| Compound | Space group | System | Method | Work function [eV] |
|---|---|---|---|---|
| Hf2Si | P-62m | (10-10) surface, 18.8 Å film | hybrid DFT (HSE06) | 3.85 |
| ordered Ta1.5Nb0.5Mo | P4/mmm | (110) facet, 4.5-Å-thick slab | hybrid DFT (HSE06) | 4.57 |